Calculated properties

DFT (r2SCAN) run on rhombohedral Ca2IrAl3 (R-3m, #166) finished: Al quadrupolar coupling constant CQ (absolute value) = 6.91 MHz, highest nuclear quadrupole resonance frequency of aluminum = 2.07 MHz
DFT (r2SCAN) run on tetragonal ScMgCu4Sn2 (P4/mmm, #123) finished: Mg quadrupolar coupling constant CQ (absolute value) = 2.42 MHz, highest nuclear quadrupole resonance frequency of magnesium = 0.726 MHz, Vzz at the Cu nucleus = -1.14 ×10²¹ V/m², copper electric field gradient (EFG) asymmetry parameter = 0.49, Cu quadrupolar coupling constant CQ (absolute value) = 6.06 MHz, highest nuclear quadrupole resonance frequency of copper = 3.15 MHz
DFT (r2SCAN) run on monoclinic Mg3ZrTi2N6 (C2/m, #12) finished: Ti quadrupolar coupling constant CQ (absolute value) = 1.25 MHz, highest nuclear quadrupole resonance frequency of titanium = 0.267 MHz
r2SCAN+rVV10 run on LiBaGaSb2 (I-4m2) finished: Ba quadrupolar coupling constant CQ (absolute value) = 3.01 MHz, highest nuclear quadrupole resonance frequency of barium = 1.50 MHz, Vzz at the Ga nucleus = 1.12 ×10²¹ V/m², gallium electric field gradient (EFG) asymmetry parameter = 0.00, Ga quadrupolar coupling constant CQ (absolute value) = 4.62 MHz, highest nuclear quadrupole resonance frequency of gallium = 2.31 MHz
DFT (r2SCAN) run on monoclinic Lu2Mo2C3 (C2/m, #12) finished: Mo quadrupolar coupling constant CQ (absolute value) = 5.42 MHz, highest nuclear quadrupole resonance frequency of molybdenum = 1.61 MHz
DFT (r2SCAN) run on orthorhombic CaAsO3 (Cmcm, #63) finished: As quadrupolar coupling constant CQ (absolute value) = 107 MHz, highest nuclear quadrupole resonance frequency of arsenic = 61.3 MHz
r2SCAN+rVV10 run on orthorhombic KBaGaTe3 (Cmcm, #63) finished: Ba quadrupolar coupling constant CQ (absolute value) = 32.2 MHz, highest nuclear quadrupole resonance frequency of barium = 17.3 MHz, Vzz at the Ga nucleus = -8.09 ×10²¹ V/m², gallium electric field gradient (EFG) asymmetry parameter = 0.41, Ga quadrupolar coupling constant CQ (absolute value) = 33.5 MHz, highest nuclear quadrupole resonance frequency of gallium = 17.2 MHz
DFT (r2SCAN) run on orthorhombic GdPtGe (Pnma, #62) finished: Ge quadrupolar coupling constant CQ (absolute value) = 31.9 MHz, highest nuclear quadrupole resonance frequency of germanium = 5.32 MHz